First-principles data

a (110)-oriented InAlAsSb surface (space group Pmn2_1) (3.7 Å slab) was studied in HSE06, where its surface energy equals 0.42 J/m².